- Ta in Im-3m, under a constant hydrostatic pressure of 8 GPa, in tension along [111], other stresses relaxed, stress and strain counted from the hydrostatic state: r2SCAN (remark: past the first instability in r2SCAN) length of the most stretched Ta–Ta bond at 37.5% tensile strain 3.885 angstrom, length of the most stretched Ta–Ta bond at 40% tensile strain 3.955 angstrom